## La6IrIn2 (P-62m), 193Ir Mössbauer spectrum
r²SCAN results
quadrupole splitting (Ir): 5.46 mm/s
field gradient Vzz (Ir): 35.4 ×10²¹ V/m²
field gradient's asymmetry (Ir): 0.03

## YPtGe2 (Immm), p-type conduction
r2SCAN + SOC results
remark: The undoped crystal's own electrons and holes change the coefficient by 10 μV/K or more up to 10²¹ per cm³ at 300 K, up to 10²¹ at 600 K and up to 10²¹ at 900 K, and the second set's often at heavier doping and lower temperature too. Those values hang on the overlap, and on giving electrons and holes the same relaxation time. HSE06 gives these bands no gap
Seebeck coefficient at 600 K (doping 1e+21 per cm³): 7 μV/K

## SrYCuTeS2 (Cmcm)
HSE06 + SOC results
undoped Seebeck coefficient (c, 900 K): 42 μV/K

## m-HfO2, hafnium-site tungsten next to an oxygen interstitial
r²SCAN results
metastable transition level above valence band (+4/+3): -0.29 eV

## Mg4AuIn2 (I4/mmm)
r²SCAN results
field gradient Vzz (Au): 14.5 ×10²¹ V/m²
field gradient's asymmetry (Au): 0.00

## Sr2AuZn4Al3 (P-4m2), 197Au Mössbauer spectrum
r²SCAN results
quadrupole splitting (Au): 1.41 mm/s
field gradient Vzz (Au): 13.3 ×10²¹ V/m²
field gradient's asymmetry (Au): 0.00

## Ti4Nb3Sn (P4/mmm)
r2SCAN + SOC results
orbital moments (spins along c, Ti): -0.020 μB
orbital moments (spins along a, Ti): -0.022 μB

## Fr5IrO6 (C2/m)
r²SCAN results
field gradient Vzz (Ir): -9.09 ×10²¹ V/m²
field gradient's asymmetry (Ir): 0.67
quadrupole coupling size (Ir): 179 MHz
highest NQR line (Ir): 96.2 MHz

## Mg2HgZn2Se5 (I-4m2)
HSE06 + SOC results
undoped conductivity over relaxation time (a, 900 K): 6.9e-05 ×10¹⁸ per Ω m s
undoped conductivity over relaxation time (c, 900 K): 4.8e-05 ×10¹⁸ per Ω m s

## BaLaAuTe2S (Cmcm), 197Au Mössbauer spectrum
r2SCAN+rVV10 results
quadrupole splitting (Au): -0.75 mm/s
field gradient Vzz (Au): -7.02 ×10²¹ V/m²
field gradient's asymmetry (Au): 0.13

## VCoRhCu (F-43m)
r2SCAN + SOC results
magnetic anisotropy constant: -0.38 MJ/m³
magnetic anisotropy energy: -0.11 meV per magnetic atom

## La2CuIrO6 (P21/c)
r²SCAN results
computed band gap with spin-orbit coupling: 0.12 eV